SrMg₂O₃ (Immm, #71), Alᵢ center by r²SCAN, against HSE06's band edges → donor ionization energy 1.09 eV, acceptor level above the VBM 4.47 eV, deepest defect level measured from the nearest band edge 1.54 eV
orthorhombic CaGeO₃ perovskite, F_O center by a hydrogen-like model (on r²SCAN's band mass) (remark: a hydrogen-like estimate) → donor ionization energy 0.02 eV, deepest defect level measured from the nearest band edge 0.02 eV
CuBC₄N₄ (P4̄3m, #215), Liᵢ center by r²SCAN, against HSE06's band edges → donor ionization energy 1.70 eV, acceptor level above the VBM 3.13 eV, deepest defect level measured from the nearest band edge 1.70 eV
In3AlP4 (P-43m), interstitial N by r²SCAN, against HSE06's band edges → donor ionization energy 1.70 eV, acceptor level above the VBM 1.25 eV, deepest defect level measured from the nearest band edge 0.75 eV